Simulation summary

When gaseous MnO2F (name: fluorodioxomanganese) is calculated with binary-encounter-Bethe (BEB) theory on Hartree-Fock orbitals with an ωB97M-V threshold (remark: not checked against measurements; its ionization threshold is unsure; Hartree-Fock's electronic state differs from DFT's, so it's rougher; a ground state's spin is unsure), the total electron ionization cross section at 15 eV is 0.108 Å².
We ran r2SCAN+rVV10 on a shorted capacitor of tetragonal (P4mm) KNbO3 (001) between Fe(001) electrodes (17 cation planes thick, ending in NbO2, bcc Fe strained to fit the film, abrupt single-domain model) (remark: not checked against measurements) and found that its electrode ε2 (lower principal value, matched to film, tensile +) is -1.8 % and its electrode ε1 (higher principal value, matched to film, tensile +) is -1.8 %.
We ran DFT-r2SCAN on a Ru vacancy in a stack of amorphous Al2O3 between Ru(0001) electrodes (4.2 Å inside the electrode from interface 1, at a site bonded to 12 Ru, 10.5×10¹³ per cm²) (remark: one site in one model) and found that its shortest Ru–Ru interatomic distance across the vacancy is 2.64 Å.
We ran binary-encounter-Bethe (BEB) theory on G0W0 levels//ωB97X-D3(BJ) on gaseous SnMe2(OMe) (name: methoxodimethyltin) (remark: not checked against measurements) and found that its Maxwellian EII rate coefficient at kT_e = 2 eV is 6.1e-16 m³/s, its Maxwellian EII rate coefficient at kT_e = 3 eV is 4.1e-15 m³/s, its Maxwellian EII rate coefficient at kT_e = 5 eV is 2.4e-14 m³/s and its Maxwellian EII rate coefficient at kT_e = 10 eV is 1.2e-13 m³/s.
We ran RPBE on S-for-Ir substitution at the Σ5 (310)[001] symmetric tilt grain boundary in IrAl of CsCl type (one solute per 0.85 nm² of boundary area) (remark: not checked against measurements; the solute relaxes over 1 Å off that site) and found that its solute segregation energy to the energetically preferred site from a substitutional site in bulk IrAl (negative if bound) is -1.55 eV.
When silver replacing gallium in gallium arsenide (total magnetization (μB): 2 for q = 0, 1 for q = -1) is calculated with DFT-HSE06 (remark: from an extrapolated curve; such barriers missed their lab check, and real ones can be far lower), the height of the crossing point above the initial-state minimum in the configuration coordinate diagram, electron capture at q = 0 is 1.99 eV and the classical hole capture barrier at charge -1 from the configuration coordinate diagram is 0.17 eV.
We ran r2SCAN+rVV10 on the reaction Nb-O + HCl → Nb-Cl + H-O of one molecule with one Nb-O bond in amorphous Nb2O5 (at one 1.9 Å bond picked as typical, with the attacked Nb bonded to 6 O, and the leaving O to 3 Nb at angles of 106° and 131° to the bond) (remark: this method missed its lab check on reaction energies; a learned potential made the glass; other bonds change too; the search is unsure in glasses with a metal; the molecule falls apart with no barrier; the attacked bond doesn't fully break; includes a lasting rearrangement of the glass) and found that its change in Gibbs free energy on reaction at 1 bar per gaseous species and 25 °C is 0.80 eV, its change in Gibbs free energy on reaction at 1 bar per gaseous species and 400 °C is 1.40 eV and its change in Gibbs free energy on reaction at 1 bar per gaseous species and 900 °C is 2.17 eV.
We ran HISS on an As vacancy near the interface of pseudomorphic In0.5Ga0.5As on InP(001) (3.7 Å into the In0.5Ga0.5As from interface 1, at a site bonded to 2 Ga + 2 In) (remark: one site in one model; the same calculation in HSE06 missed its lab check) and found that its disproportionation energy U_eff for 2 D^q → D^(q+1) + D^(q−1), q = +2 is -0.58 eV and its disproportionation energy U_eff for 2 D^q → D^(q+1) + D^(q−1), q = +1 is 1.35 eV.
We ran DFT-PBEsol on Ti randomly substituted for Al in cubic nickel monoaluminide (Pm-3m, #221) (defect-to-lattice-site ratio 6.1:100, corresponding to 12% of the aluminum positions) and found that its density of states at the Fermi level is 0.43 states/(eV atom).
When the reaction O-Ni(dmamp)* + H2O → O-Ni(OH)* + Hdmamp (co-reactant's ligand exchange; following O-H* + Ni(dmamp)2 → O-Ni(dmamp)* + Hdmamp; the grafted Ni is bonded to one O and one OH of the surface; dmamp = 1-dimethylamino-2-methyl-2-propoxo) on α-cristobalite SiO2(101) with single silanols (one OH per surface Si) at 4.9 per nm² (1.63 nm² supercell) is calculated with transition-state theory on RPBE//r2SCAN+rVV10 (remark: r2SCAN+rVV10 missed its lab check on barriers; a lower path may exist; a spin crossing wasn't calculated; the products lie above the transition state; the reference surface isn't in its lowest form; the reference surface relaxed to a lower form), the lg(k/s⁻¹), adsorbed state → TS, at 100 °C is 7.9, the lg(k/s⁻¹), adsorbed state → TS, at 200 °C is 8.9, the lg(k/s⁻¹), adsorbed state → TS, at 300 °C is 9.6 and the lg(k/s⁻¹), adsorbed state → TS, at 400 °C is 10.1.
We ran HISS on Ti on Y's site in cubic Y2O3 (Ia-3) (on the Y site with 6 O neighbours at a mean 2.28 Å, net spin 1 μB at charge +2 and 0 μB at charge +1, in a metastable form at charge +1) and found that its generalised configuration coordinate offset ΔQ between the +2 and +1 charge states is 3.82 amu^½ Å and its maximum ionic displacement between the +2 and +1 charge states is 0.51 Å.
When the reaction AsH3(g) → AsH2* + H* (dissociative adsorption; AsH2 goes to the Al rest atom and H to the Al adatom) at an adatom and the nearest rest atom (bare Al and bare Al) on clean AlN(0001) (2×2) Al-adatom surface (cell area 1.00 nm²) is calculated with HSE06-D3(BJ)//r2SCAN+rVV10 (remark: r2SCAN+rVV10 missed its lab check on barriers; one fragment hasn't reached its own site; other bonds change too), the Ea,rev is 1.53 eV.